{"compound": "boron ad-atom on a single freestanding sheet of 2H-phase MoS2", "method": "hybrid DFT (HSE06)", "remark": "the same atoms are lower as another defect; such values missed their lab check", "(0/1+) donor level above the valence band [eV]": 1.05, "(0/1+) donor level below the conduction band [eV]": 1.18, "(+1/0) charge transition level relative to the vacuum level [eV]": -5.33}